InSn3C3N [Pm] | TASK | hole mass (harmonic mean over directions) 0.263 m_e
Ac4N2O3 [C2/m] | r²SCAN | hole mass (harmonic mean over directions) 2.414 m_e | shear modulus (Hill average) 30.76 GPa | Young's modulus (Hill average) 81.66 GPa | Poisson's ratio (Hill average) 0.327 | longitudinal speed of sound in a polycrystal 3.789 km/s
Cs2Cd3Zr2S8 [P-1] | r²SCAN+rVV10 | hole mass (harmonic mean over directions) 1.465 m_e
PbMg3Se2Te2 [Amm2] | r²SCAN | hole mass (harmonic mean over directions) 0.771 m_e
In₂Al₃As₅ [Imm2, #44] | r²SCAN | hole mass (harmonic mean over directions) 0.210 m_e
Ag₂SrTe₂ [I4/mmm, #139] | MN15-L | hole mass (harmonic mean over directions) 0.457 m_e
Zn₃BeSTe₃ [R3m, #160] | GGA-PBEsol | hole mass (harmonic mean over directions) 0.299 m_e | shear modulus (Hill average) 29.20 GPa | Young's modulus (Hill average) 75.00 GPa | elastic constant C11 103.5 GPa | elastic constant C12 40.01 GPa
Mg2Zn3Se5 [R3m] | r²SCAN | hole mass (harmonic mean over directions) 0.424 m_e
RbCs₃S₂ [P-4m2, #115] | WC (remark: doubtful) | hole mass (harmonic mean over directions) 3.134 m_e
NaAg3ZrSe4 [P-43m] | r²SCAN | hole mass (harmonic mean over directions) 0.666 m_e
InZn₂AgS₄ [I-42m, #121] | WC | hole mass (harmonic mean over directions) 0.328 m_e
Rb₂SiH₆ [Fm-3m, #225] | GGA-PBEsol (remark: doubtful: two programs disagree under PBEsol) | hole mass (harmonic mean over directions) 1.250 m_e
Zn3PCl2I [Pm] | r²SCAN | hole mass (harmonic mean over directions) 0.425 m_e
Al4NPAs2 [P-4m2] | TASK | hole mass (harmonic mean over directions) 0.370 m_e
Ca₂SrTe₃ [P-3m1, #164] | r²SCAN | hole mass (harmonic mean over directions) 0.360 m_e | shear modulus (Hill average) 24.83 GPa | Young's modulus (Hill average) 61.28 GPa | elastic constant C11 69.42 GPa | elastic constant C12 19.98 GPa
SrMgC4 [Cmmm] | SCAN | hole mass (harmonic mean over directions) 1.358 m_e